Computed values

According to DD-RSH-CAM with spin-orbit coupling, Ra3La4O9 (Cc, monoclinic) has a calculated band gap Eg of 6.05 eV. According to r2SCAN+rVV10, SnICl (Pnma) has a calculated band gap Eg of 2.73 eV. According to DD-r2SCANH with spin-orbit coupling, MgTe (F-43m, cubic) has a calculated band gap Eg of 3.86 eV. In experiments on it, the band gap is 3.4 eV (zincblende, direct, low temperature). According to hybrid DFT (HSE06), ilmenite-type MnSnO3 has a calculated band gap Eg of 2.54 eV. According to hybrid DFT (HSE06), Ba3In2Sb4 (Pnnm, orthorhombic) has a calculated band gap Eg of 0.47 eV. At the DFT (r2SCAN) level, ScCu (Pnma, orthorhombic) shows a calculated band gap Eg of 0.00 eV. In experiments on ScCu (CsCl type, Pm-3m), the band gap is 0 eV (a metal, no gap). According to hybrid DFT (HSE06), KNb3S6 (P-6m2, hexagonal) has a calculated band gap Eg of 0.00 eV. At the DD-r2SCANH with spin-orbit coupling level, TeSeO4 (Ima2, orthorhombic) shows a calculated band gap Eg of 4.97 eV.